1. monoclinic Ag2GaSn (P2_1/m): DFT (r2SCAN) reflectivity (450 nm) 71 %, reflectivity (550 nm) 74 %, reflectivity (633 nm) 76 %, reflectivity (650 nm) 76 %
2. orthorhombic CaReO3 (Imm2): r²SCAN shifted to the HSE06 gap refractive index along the a axis at 589 nm 2.97, refractive index along the b axis at 589 nm 2.16, index of refraction along c at a wavelength of 589 nm 2.08
3. C13H16F3NO (P-1): r²SCAN+rVV10 single-crystal elastic constant C11 20.4 GPa, single-crystal elastic constant C12 5.2 GPa, single-crystal elastic constant C13 5.6 GPa, single-crystal elastic constant C22 14.5 GPa, single-crystal elastic constant C23 11.6 GPa, single-crystal elastic constant C33 13.1 GPa
4. CrFe2Ir (I4/mmm): DFT (r2SCAN) density of states at the Fermi energy including spin-orbit interaction 0.82 per eV per atom, SOC-corrected cohesive energy 4.85 eV/atom
5. trigonal Ag3In2SbSe6 (P-3m1): DFT (r2SCAN) formation energy -0.39 eV/atom
6. rhombohedral HgGa4Sb4Te (R3m): r²SCAN+rVV10 shifted to the HSE06 gap calculated onset–gap separation (E_onset − E_gap) 0.13 eV, direct absorption edge (α = 10 μm⁻¹) 1.83 eV, direct absorption coefficient at 589 nm 28 per μm, ideal solar conversion efficiency of a 0.5 micron thick PV cell without phonon-assisted absorption 16.3 %
7. rhombohedral BaCuAl2 (R-3m): DFT (r2SCAN) magnetisation μ0M 0.088 T, spin polarization at the Fermi level -6 %
8. monoclinic La3Rh4Ga2 (C2/m): DFT (r2SCAN) ε′(633 nm) 1.1, imaginary part of the dielectric function at 633 nm 20
9. Y2GaSnGe (Pmmn): DFT (r2SCAN) single-crystal elastic constant C11 128 GPa, single-crystal elastic constant C12 56.8 GPa, single-crystal elastic constant C13 47.0 GPa, single-crystal elastic constant C22 155 GPa, single-crystal elastic constant C23 36.5 GPa, single-crystal elastic constant C33 108 GPa
10. triclinic C8H13CdCl2N5O4 (P-1): hybrid DFT (HSE06) calculated bandgap energy 4.45 eV
11. tetragonal Mg8PtIn5 (I-4m2): DFT (r2SCAN) average volume per atom 22.4 A^3/atom
12. trigonal Ca6Au2N3Cl (P-3m1): r²SCAN shifted to the HSE06 gap refractive index n (λ → ∞) 2.83, electronic dielectric constant 8.01, index of refraction n for 589 nm light 3.53, long-wavelength birefringence 0.142, birefringence (λ = 589 nm) 0.489, direct absorption edge (α = 1 μm⁻¹) 1.62 eV
13. monoclinic SrY3Ir (P2_1/m): DFT (r2SCAN) dNN(Y–Ir) 2.85 Å, dNN(Sr–Y) 3.67 Å
14. Pt2InS3 (P-3m1): DFT (r2SCAN) ωp 2.51 eV, root-mean-square Fermi velocity 4.21 ×10⁵ m/s, ρ·λ 37.0 ×10⁻¹⁶ Ω m², smallest principal plasma frequency 2.31 eV, largest principal value of ωp 2.60 eV, resistivity scaling figure of merit ρλ for the best axis 34.7 ×10⁻¹⁶ Ω m²
15. tetragonal V4Cr3Pt (P4/mmm): DFT (r2SCAN) reflectivity (450 nm) 59 %, reflectivity (550 nm) 57 %, reflectivity (633 nm) 54 %, reflectivity (650 nm) 55 %
16. tetragonal Zr4FeCu3 (P4/mmm): DFT (r2SCAN) formation energy -0.11 eV/atom